First-principles data

1. N on Si's site with added H near the interface of SiO2 on Si0.75Ge0.25(001) strained to Si, distance from interface 1 into the Si₀.₇₅Ge₀.₂₅: 2.4 Å: DFT-HSE06 (remark: one site in one model) total spin moment in charge state +1 1 μ_B, largest Hirshfeld atomic magnetic moment, on Si, in charge state +1 0.44 μ_B
2. substrate-free TiO₂ film (tetragonal rutile, P42/mnm) with (110) orientation and 6 layers of cations, 2×1, no adsorbates, 1 Be_Ti + 1 V_O / 38 Å², dopants in the outermost cation layer: one-shot HSE06 on r²SCAN+rVV10 orbitals and geometries (remark: not checked against measurements; one-shot gaps come out too wide in this compound; the k-mesh can miss a band edge) EA (surface nearest the dopants) 4.49 eV, χ (surface far from the dopants) 4.39 eV, calculated energy band gap (counting any surface states) 3.9 eV
3. ZnTe, phosphorus atom occupying a tellurium lattice site (PTe), -1 charge state, 1 × 10²⁰ defects per cm³, excluding phonon scattering by free carriers: r²SCAN + T-matrix and Boltzmann transport (remark: this method missed its lab check on dopants that give free carriers; the defect's scattering is probably a little low) lattice thermal conductivity κL at 300 K including only the force-constant perturbation of the defect 16.3 W/(m K)
4. Cu₂O [Pn3̄m, No. 224], zinc atom occupying a copper lattice site complexed with an oxygen vacancy (ZnCu–VO), defect charge of -1: DFT-r2SCAN (remark: such values missed their lab check) initial-state ΔBE(O 1s) vs. defect-free crystal (single atom at r = 2.7 Å from defect center) -0.68 eV, initial-state ΔBE(O 1s) vs. defect-free crystal (single atom at r = 3.5 Å from defect center) -0.44 eV, initial-state ΔBE(O 1s) vs. defect-free crystal (single atom at r = 3.6 Å from defect center) -0.56 eV, initial-state ΔBE(O 1s) vs. defect-free crystal (single atom at r = 3.7 Å from defect center) -0.59 eV, initial-state ΔBE(O 1s) vs. defect-free crystal (single atom at r = 4.0 Å from defect center) -0.61 eV, initial-state ΔBE(O 1s) vs. defect-free crystal (single atom at r = 4.6 Å from defect center) -0.69 eV
5. monolayer TiOCl₂ (NbOI₂ type), polar input structure, geometry optimized: DFT (LDA) (remark: not checked against measurements) VBM relative to the vacuum level above -7.674 eV, CBM vs. vacuum (top surface) -5.874 eV
6. low-cristobalite SiO₂(101) (single-silanol coverage: 4.9 nm⁻²), band of the wag of NH2 bonded to Mo (mixed with the Mo-N stretch of NH2 bonded to Mo; one mode per cell) at the reacting site after the step O-MoCl4* + NH3 → O-MoCl3(NH2)* + HCl (earlier: MoCl5 binds at O-H and loses Cl as HCl), simulation cell of 1.6 nm²: r²SCAN+rVV10 (remark: the product may have lower forms; less sure, as it couples to atoms that were held) contribution of the assigned motion to the band 48 %
7. transition state of the gas-phase ligand exchange TaH3Cp2 + AlH3 → TaH4Cp + AlH2Cp, singlet pathway, elementary step 1 of 2: ωB97X-D3(BJ) d(Al–C) for the bond formed by the reaction 2.58 Å, Al-C MBO (bond formed on reaction) 0.35
8. GaN, boron atom occupying a gallium lattice site complexed with an oxygen atom occupying a nitrogen lattice site (BGa–ON), charge +1, Cs symmetry, local vibrational mode: the highest of 10: RPBE at r²SCAN's lattice harmonic vibrational frequency 947 cm⁻¹